* Ti solute atom at the [1-10]-axis Σ11 symmetric tilt CSL boundary on the (113) plane of fcc Al, preferred segregation site, areal solute density 1/0.93 nm⁻²: r2SCAN (remark: may depend on the cell's size) r_min(Ti–Al) measured from the solute 2.77 Å, net atomic charge of the Ti solute (Bader) 0.91 e, Voronoi atomic volume of segregated Ti 15.6 Å³